Computed values

Q: What does SevenNet-0 (machine-learned potential) give for Ca2Y2O4IBr [P4mm]?
A: The E_form is -2.90 eV per atom.

Task: estimate the DFT-PBEsol result for intermetallic Mg7Pb [No. 187].
Answer: lowest zone-center optical phonon frequency (negative if imaginary) 68.86 cm-1

Q: What does PBEsol+DMFT give for Co5Ge3 [Cmmm]?
A: The max. long-lived d moment (PM state) is 0.394 μ_B, the highest instantaneous on-site magnetic moment of the d electrons is 1.437 μ_B and the quasiparticle mass renormalisation is 1.608.

Q: What does DFT-PBEsol give for RbCrS2O8 [No. 147]?
A: The incompressibility is 29 GPa.

Q: What does PBEsol+SOC give for V2Cu3Ni3 [Pmmm] (+3.6% uniaxial strain along [010])?
A: The theoretical band gap Eg is 0.00 eV.

Q: What does PET-MAD-S 1.6 (machine-learned potential) give for Rb2MgCaF6 [Fm-3m] (remark: without LO-TO splitting)?
A: The highest Γ-point phonon frequency is 478 cm-1.

Q: What does DFT-PBEsol give for the strontium silver silicide SrAg2Si2 [No. 139] (biaxially strained by -2% in the (001) plane)?
A: The D(E) averaged from about 0.2 eV below to about 0.2 eV above EF is 0.281 states/eV per atom, the elastic strain energy is 6.380 meV per atom and the mean in-plane stress σ∥ (positive = tensile) is -2.704 GPa.

Q: What does DFT-PBEsol give for Pb2SnSiP4 [I-4] (remark: doubtful: the cell is unstable against strain in DFT)?
A: The elastic tensor component C11 is 114.8 GPa, the elastic tensor component C12 is 62.02 GPa, the elastic tensor component C13 is 37.61 GPa, the elastic tensor component C33 is 37.33 GPa and the elastic tensor component C44 is 15.72 GPa.

Q: What does DFT (r2SCAN) give for the lithium yttrium titanium oxide LiYTi2O6 [No. 146] (+1% [11-20] uniaxial strain)?
A: The theoretical minimum direct band gap is 3.565 eV.

Q: What does DFT (r2SCAN) give for Bi2AsSeCl [No. 119] (P = 1 GPa) (remark: doubtful: the average over energy may be far from the value at the Fermi level itself, and can even change the other way)?
A: The D(E) averaged from about 0.2 eV below to about 0.2 eV above EF is 0.060 states/eV per atom.

Task: estimate the PET-OMat-S (machine-learned potential) result for CdBe4S2Se3 [I-4m2].
Answer: Hill shear modulus 40.93 GPa, E_Hill 103.3 GPa, elastic tensor component C11 135.0 GPa, elastic tensor component C12 26.11 GPa, elastic tensor component C13 51.74 GPa and elastic tensor component C33 123.2 GPa

Task: estimate the optB88-vdW result for intermetallic FeMnPtAu5 [No. 25] (remark: doubtful: it includes the strain energy of another functional's geometry).
Answer: E_form 0.06 eV per atom

Task: estimate the DFT-PBEsol result for the rubidium potassium cadmium oxide RbKCdO2 [No. 107] (biaxially strained by +1.5% in the (001) plane).
Answer: hole conductivity effective mass (directional harmonic mean) 2.071 mₑ, 50th-percentile optical transition energy 5.486 eV, elastic strain energy 1.061 meV per atom and mean in-plane stress σ∥ (positive = tensile) 0.596 GPa

Q: What does DFT-PBEsol give for intermetallic Sc4NiPd2Zn [No. 166]?
A: The cell volume per atom is 17.1 Å³/atom.

Task: estimate the hybrid DFT (HSE06) result for the yttrium oxide Y5O7 [No. 12] (+1.5% [010] uniaxial strain).
Answer: D(E) averaged from about 0.4 eV below to about 0.4 eV above EF 0.105 states/eV per atom, elastic strain energy 2.332 meV per atom and uniaxial stress (+ tensile, − compressive) 3.712 GPa

Task: estimate the hybrid DFT (HSE06) result for Sn5Ge6C [No. 6].
Answer: theoretical band gap Eg 0.00 eV

Q: What does DFT (LDA) give for Hf2TaZrS8 [P3m1]?
A: The cell volume per atom is 20.1 Å³/atom.

Task: estimate the DFT (r2SCAN) result for Bi3SbV4O16 [No. 3] (remark: doubtful: two programs disagree under PBEsol).
Answer: hole conductivity effective mass (directional harmonic mean) 1.360 mₑ

Task: estimate the DFT (r2SCAN) result for Y2CoRu2 [Immm].
Answer: cell volume per atom 19.5 Å³/atom

Q: What does PET-MAD-S 1.6 (machine-learned potential) give for the lead cadmium telluride PbCdTe2 [No. 156] (remark: without LO-TO splitting)?
A: The highest Γ-point phonon frequency is 140 cm-1.

Q: What does SevenNet-0 (machine-learned potential) give for the rubidium tantalum telluride Rb3TaTe4 [No. 217] (biaxially strained by +1.2% in the (001) plane)?
A: The cell volume per atom is 42.9 Å³/atom.

Task: estimate the hybrid DFT (HSE06) result for intermetallic TaIr7 [No. 225] (remark: doubtful: it includes the strain energy of another functional's geometry).
Answer: E_form -0.41 eV per atom

Task: estimate the PET-OMAD-S (machine-learned potential) result for the yttrium molybdenum nitride YMoN3 [No. 40].
Answer: incompressibility 131 GPa

Q: What does SG4 give for Li2ZnBr2I2 [No. 1] (-1% [010] uniaxial strain)?
A: The theoretical minimum direct band gap is 3.455 eV.